First-principles data

Formula  System  Functional  Remark  d_min(Ta–F) [Å]  Longest Ta–F bond length [Å]  Bond length between adsorbate Ta and surface Si [Å]  Height h above the top non-H atom of the adsorbate-free slab [Å]
clean Si(100)-p(2×2) surface with asymmetric dimers  Ta atom (bonded to 5 F, and to Si of the surface) of intact adsorbed TaF5, adsorption density 0.85 nm⁻²  r2SCAN+rVV10  partly dissociated, with a bond stretched by over 18%  1.83  2.33  2.70  2.4